{"formula": "tristrontium diarsenide", "sg": "Pnma", "xc": "r²SCAN + spin-orbit coupling", "remark": "The undoped crystal's own electrons and holes change the coefficient by 10 μV/K or more up to 10¹⁸ per cm³ at 900 K, and the second set's often at heavier doping and lower temperature too. Those values hang on the gap, and on giving electrons and holes the same relaxation time. r2SCAN usually makes a gap too narrow. HSE06 gives these bands a gap of 1.38 eV", "carrier concentration n = p in the undoped material at 600 K [per cm³]": 5.2e+14, "carrier concentration n = p in the undoped material at 900 K [per cm³]": 8.3e+16}
{"formula": "GeHfPt", "sg": "Pnma", "xc": "r²SCAN + spin-orbit coupling", "remark": "The undoped crystal's own electrons and holes change the coefficient by 10 μV/K or more up to 10²⁰ per cm³ at 300 K, up to 10²¹ at 600 K and up to 10²¹ at 900 K, and the second set's often at heavier doping and lower temperature too. Those values, of which some even have their sign reversed, hang on the overlap, and on giving electrons and holes the same relaxation time. HSE06 gives these bands no gap", "thermoelectric power of the undoped crystal at 300 K with density-of-states scattering [μV/K]": -16, "thermoelectric power of the undoped crystal at 600 K with density-of-states scattering [μV/K]": -33, "thermoelectric power of the undoped crystal at 900 K with density-of-states scattering [μV/K]": -38}